Calculated properties

Ca$_{2}$Sb$_{2}$O$_{6}$(O$_{2}$) in P-1, #2 by r2SCAN meta-GGA -> Sb 5s PDOS per atom integrated over occupied states 0.7, occupied Sb 5s band centre relative to the VBM -8.12 eV, Sb 5p PDOS per atom integrated over occupied states 1.1, occupied Sb 5p band centre relative to the VBM -4.73 eV, O 2p PDOS per atom integrated over occupied states 5.0, occupied O 2p band centre relative to the VBM -2.63 eV
SrLa$_{3}$As$_{4}$ in P2/c, #13 by r2SCAN+rVV10 -> La 5d PDOS per atom integrated over occupied states 1.9, La 4f PDOS per atom integrated over occupied states 0.2, occupied La 4f band centre relative to E$_{F}$ -0.67 eV, As 4s PDOS per atom integrated over occupied states 1.6, occupied As 4s band centre relative to E$_{F}$ -9.10 eV, As 4p PDOS per atom integrated over occupied states 4.1